Calculated properties

Task: estimate the r2SCAN shifted to the HSE06 gap+SOC result for Ca₂TlCs₂Cl₇ [I4/mmm, tetragonal].
Answer: long-wavelength refractive index 1.69, electronic contribution to the dielectric constant 2.87, refractive index n (λ = 589 nm) 1.72, long-wavelength Δn 0.004, Δn(589 nm) 0.004 and νd 36

Task: estimate the HSE06 result for InHf₂P₃O₁₂ [R-3c, rhombohedral].
Answer: computed Eg^dir 5.59 eV, computed Eg (with SOC) 5.56 eV and computed SOC-corrected minimum direct gap 5.56 eV

Q: What does r²SCAN give for ZnCu₂Sr [Pmmn, orthorhombic]?
A: The bare Drude plasma energy is 5.65 eV, the smallest principal Drude plasma energy ħω_p is 2.77 eV, the position of the lowest plasmon resonance is 10.24 eV, the plasmonic quality factor −ε1/ε2 at 633 nm is 1.2, the solar absorptance of an opaque sample is 28 % and the luminous transmittance T_lum for a 10 nm thin film is 44 %.

Task: estimate the HSE06 result for C₁₄H₁₇N₅OS₂Zn [P-1, triclinic].
Answer: computed E_gap 3.2 eV